bilayer with WSe₂ on top of Mo₀.₂₅W₀.₇₅Se₂ by r2SCAN+rVV10 with HSE06 band edges => conduction band offset (WSe₂ relative to Mo₀.₂₅W₀.₇₅Se₂) 0.0690 eV
interface of In₀.₈₇₅Al₀.₁₂₅As with InP grown on InP(001) by HSE06+SOC => conduction band offset (InP relative to In₀.₈₇₅Al₀.₁₂₅As) 0.295 eV, valence band offset (In₀.₈₇₅Al₀.₁₂₅As relative to InP) 0.490 eV, theoretical band gap of In₀.₈₇₅Al₀.₁₂₅As 0.600 eV, theoretical band gap of InP 1.38 eV
cubic TiC(100)/cubic ScAuSn(100) junction by r2SCAN+rVV10 => shortest interatomic distance across the interface 2.15 Å, interfacial dipole energy 0.378 eV
Pnma NiGe(011) on Fm-3m Au(111), fit 2 by r2SCAN+rVV10 => interfacial work of separation 2.08 J/m², shortest interatomic distance across the interface 2.44 Å, contact potential difference V_CPD -0.470 eV
Ni electrode on HfO₂ by r²SCAN (remark: a learned potential made the glass; this method failed a lab check: effective work function on HfO₂) => effective metal work function 4.21 eV
fcc Pb(100) contact on orthorhombic AlInN₂(100) [wurtzite (11-20)] by r2SCAN+rVV10 with HSE06 band edges (remark: this method failed a lab check: a barrier's change between two metals on one substrate) => Φ_Bn 0.829 eV, Φ_Bp 1.69 eV
trigonal TiSe₂(0001)/orthorhombic Zn₂SnO₄(101) [spinel (111)] junction by r2SCAN+rVV10 => shortest interatomic distance across the interface 2.29 Å, interfacial dipole energy 0.399 eV
hexagonal La(0001)/rhombohedral MgTiO₃(0001) junction by r2SCAN+rVV10 => shortest interatomic distance across the interface 2.36 Å, interfacial dipole energy 1.20 eV
interface of InAs₀.₅₆₂₅P₀.₄₃₇₅ with In₀.₆₈₇₅Al₀.₃₁₂₅As grown on InP(001) by HSE06+SOC => conduction band offset (In₀.₆₈₇₅Al₀.₃₁₂₅As relative to InAs₀.₅₆₂₅P₀.₄₃₇₅) 0.227 eV, valence band offset (InAs₀.₅₆₂₅P₀.₄₃₇₅ relative to In₀.₆₈₇₅Al₀.₃₁₂₅As) 0.00919 eV, theoretical band gap of InAs₀.₅₆₂₅P₀.₄₃₇₅ 0.767 eV, theoretical band gap of In₀.₆₈₇₅Al₀.₃₁₂₅As 1.00 eV
cubic AlP(100)/TiO₂(112) [I4₁/amd] stack by r2SCAN+rVV10 with HSE06 band edges => valence band offset (AlP relative to TiO₂) 2.43 eV, conduction band offset (AlP relative to TiO₂) 1.10 eV
F-43m ZnS(110) on Cmc21 K2Se3(100), fit 2 by r2SCAN+rVV10 with HSE06 band edges => valence band offset (ZnS relative to K₂Se₃) -0.495 eV, conduction band offset (ZnS relative to K₂Se₃) 1.43 eV
Cu(001) on Y2O3(110) (bixbyite structure) by r2SCAN+rVV10 => interfacial separation 2.09 Å
cubic BeSe(110)/β-Ba₂TiO₄(010) junction, fit 2 by r2SCAN+rVV10 => interfacial work of separation 0.494 J/m², shortest interatomic distance across the interface 1.49 Å, interfacial dipole energy 1.43 eV
PbFCl-type CaHBr(001)/tetragonal CuInS₂(101) junction, fit 2 by r2SCAN+rVV10 => interfacial work of separation 0.166 J/m², shortest interatomic distance across the interface 3.38 Å, interfacial dipole energy -0.0791 eV
grossite CaAl₄O₇(110)/cubic Ge(111) stack by r2SCAN+rVV10 with HSE06 band edges => valence band offset (CaAl₄O₇ relative to Ge) -4.27 eV, conduction band offset (CaAl₄O₇ relative to Ge) 0.934 eV
InP(001) covered by Zr₅Si₃ by r²SCAN => interface energy E_int -0.381 J/m²